crystal, case, theory, remark, electron collisional ionisation rate coefficient in a Maxwellian plasma with kT_e = 2 eV [m³/s], electron collisional ionisation rate coefficient in a Maxwellian plasma with kT_e = 3 eV [m³/s], electron collisional ionisation rate coefficient in a Maxwellian plasma with kT_e = 5 eV [m³/s], electron collisional ionisation rate coefficient in a Maxwellian plasma with kT_e = 10 eV [m³/s]
gaseous SnMe3(tBu), name: (tert-butyl)trimethyltin, binary-encounter-Bethe (BEB) theory on G0W0 levels//ωB97X-D3(BJ), not checked against measurements, 7.1e-16, 5.7e-15, 3.7e-14, 1.9e-13
gaseous GeMe3(OMe), name: methoxytrimethylgermane, binary-encounter-Bethe (BEB) theory on G0W0 levels//ωB97X-D3(BJ), not checked against measurements, 3.4e-16, 3.1e-15, 2.2e-14, 1.2e-13
gaseous RuHF, name: fluorohydridoruthenium, binary-encounter-Bethe (BEB) theory on G0W0 levels//ωB97X-D3(BJ), not checked against measurements; a ground state's spin is unsure, 1.8e-16, 1.5e-15, 9.9e-15, 5e-14
gaseous LaH(OEt)2, name: diethoxohydridolanthanum, binary-encounter-Bethe (BEB) theory on G0W0 levels//ωB97X-D3(BJ), not checked against measurements, 1e-15, 6.6e-15, 3.6e-14, 1.7e-13
gaseous AlF3(C2H4), name: (ethylene)trifluoroaluminium, binary-encounter-Bethe (BEB) theory on G0W0 levels//ωB97X-D3(BJ), not checked against measurements, 4.5e-17, 6.7e-16, 7e-15, 5.1e-14
gaseous TaEtCl4, name: tetrachloro(ethyl)tantalum, binary-encounter-Bethe (BEB) theory on G0W0 levels//ωB97X-D3(BJ), not checked against measurements, 4.3e-16, 4.3e-15, 3.1e-14, 1.7e-13
gaseous Pd(MeCp)(allyl), name: (allyl)(methylcyclopentadienyl)palladium, binary-encounter-Bethe (BEB) theory on Hartree-Fock orbitals with an ωB97M-V threshold, not checked against measurements, 1.5e-15, 8.3e-15, 4.2e-14, 1.9e-13
gaseous RuCp(CO)2, name: dicarbonyl(cyclopentadienyl)ruthenium, binary-encounter-Bethe (BEB) theory on G0W0 levels//ωB97X-D3(BJ), not checked against measurements, 1.1e-15, 6.9e-15, 3.7e-14, 1.7e-13